{"compound": "InGaZnO4 (amorphous, quench rate = 3 K/ps)", "system": "O atom (bonded to 2 In and 1 Ga; 4.00 Å from the defect) at interstitial H (charge -1; as a hydroxyl; nearest metals Ga at 2.4 Å, Ga at 2.4 Å, Zn at 2.5 Å, In at 3.1 Å and In at 3.2 Å)", "method": "r2SCAN", "remark": "such values missed their lab check; a learned potential made the glass; metals trap two of the electrons, and in HSE06 such forms are almost never as stable as charge +1; includes a lasting rearrangement of the glass", "C_Q(¹⁷O) [MHz]": 3.95, "asymmetry parameter η of the electric field gradient tensor": 0.15}
{"compound": "non-crystalline In-Ga oxide of metal composition In:Ga = 3:1", "system": "O atom (bonded to 2 In and 1 Ga at 1.83 to 2.18 Å), melt-quench model no. 4, without defects", "method": "LAK on r2SCAN geometries", "remark": "such values missed their lab check; a learned potential made the glass", "C_Q(¹⁷O) [MHz]": 3.23}
{"compound": "amorphous oxide with a metal composition of In:Ga:Zn = 2:1:1", "system": "O atom (bonded to 2 In and 1 Zn at 1.88 to 2.07 Å), melt-quench model no. 5, without defects", "method": "HSE06 on r2SCAN geometries", "remark": "such values missed their lab check; a learned potential made the glass", "C_Q(¹⁷O) [MHz]": 5.02}
{"compound": "amorphous oxide with a metal composition of In:Ga:Zn = 3:1:2", "system": "O atom (bonded to 4 In; 2.68 Å from the defect) at an O vacancy (charge 0; the missing O was bonded to 4 In; nearest metals In at 1.7 Å, In at 2.1 Å, In at 2.2 Å, In at 2.4 Å and Ga at 3.4 Å)", "method": "r2SCAN", "remark": "such values missed their lab check; a learned potential made the glass; includes a lasting rearrangement of the glass", "C_Q(¹⁷O) [MHz]": -3.26, "asymmetry parameter η of the electric field gradient tensor": 0.04}
{"compound": "amorphous In-Ga-Zn oxide (In:Ga:Zn = 1:1:2)", "system": "O atom (bonded to 2 Ga and 1 Zn; 2.99 Å from the defect) at an O vacancy (charge 0; the missing O was bonded to 1 In and 2 Ga; nearest metals Ga at 1.5 Å, Ga at 1.6 Å, In at 2.3 Å, Zn at 3.1 Å and Ga at 3.4 Å)", "method": "r2SCAN", "remark": "such values missed their lab check; a learned potential made the glass", "C_Q(¹⁷O) [MHz]": -4.64, "asymmetry parameter η of the electric field gradient tensor": 0.81}
{"compound": "non-crystalline Ga-Zn oxide of metal composition Ga:Zn = 1:1", "system": "O atom (bonded to 2 Ga and 1 Zn at 1.83 to 2.01 Å), melt-quench model no. 2, without defects", "method": "r2SCAN with semicore states", "remark": "such values missed their lab check; a learned potential made the glass", "C_Q(¹⁷O) [MHz]": 6.11}
{"compound": "non-crystalline In-Zn oxide of metal composition In:Zn = 1:5", "system": "O atom (bonded to 4 Zn; 2.38 Å from the defect) at interstitial H (charge +1; as a hydroxyl; nearest metals Zn at 2.3 Å, Zn at 2.4 Å, Zn at 2.4 Å, Zn at 2.5 Å and Zn at 2.9 Å)", "method": "r2SCAN", "remark": "such values missed their lab check; a learned potential made the glass; includes a lasting rearrangement of the glass; the sign means little, as η is near 1", "C_Q(¹⁷O) [MHz]": -1.99, "asymmetry parameter η of the electric field gradient tensor": 0.97}
{"compound": "amorphous oxide with a metal composition of In:Ga:Zn = 2:3:1", "system": "O atom (bonded to 3 Ga; 2.78 Å from the defect) at interstitial H (charge +1; as a hydroxyl; nearest metals Ga at 2.4 Å, Zn at 2.8 Å, In at 2.8 Å, In at 3.4 Å and In at 3.5 Å)", "method": "HSE06 on r2SCAN geometries", "remark": "such values missed their lab check; a learned potential made the glass", "C_Q(¹⁷O) [MHz]": 5.66}
{"compound": "amorphous In-Ga oxide (In:Ga = 1:1)", "system": "O atom (bonded to 2 In and 1 Ga; 1.76 Å from the defect) at interstitial H (charge -1; as a hydroxyl; nearest metals Ga at 2.4 Å, Ga at 2.5 Å, In at 2.7 Å, In at 2.7 Å and Ga at 2.7 Å)", "method": "r2SCAN", "remark": "such values missed their lab check; a learned potential made the glass; metals trap two of the electrons, and in HSE06 such forms are almost never as stable as charge +1; includes a lasting rearrangement of the glass", "C_Q(¹⁷O) [MHz]": 2.57, "asymmetry parameter η of the electric field gradient tensor": 0.42}
{"compound": "amorphous oxide with a metal composition of In:Ga:Zn = 5:1:3", "system": "O atom (bonded to 2 In and 2 Zn; 2.97 Å from the defect) at an O vacancy (charge +2; the missing O was bonded to 3 In; nearest metals In at 2.3 Å, In at 2.6 Å, In at 2.6 Å, Zn at 2.9 Å and In at 2.9 Å)", "method": "LAK on r2SCAN geometries", "remark": "such values missed their lab check; a learned potential made the glass; the sign means little, as η is near 1", "C_Q(¹⁷O) [MHz]": -1.76}
{"compound": "non-crystalline In-Zn oxide of metal composition In:Zn = 1:2", "system": "O atom (neighbours Zn at 2.02 Å (which has 5 O), Zn at 2.13 Å (5 O), In at 2.17 Å (5 O), In at 2.19 Å (5 O); 2.45 Å from the defect) at an O vacancy (charge 0; the missing O was bonded to 2 In and 3 Zn; nearest metals Zn at 2.0 Å, In at 2.0 Å, Zn at 2.1 Å, In at 2.2 Å and Zn at 2.5 Å)", "method": "LAK on r2SCAN geometries", "remark": "such values missed their lab check; a learned potential made the glass; it may ionize in a larger cell; the sign means little, as η is near 1", "C_Q(¹⁷O) [MHz]": 1.64, "asymmetry parameter η of the electric field gradient tensor": 0.93}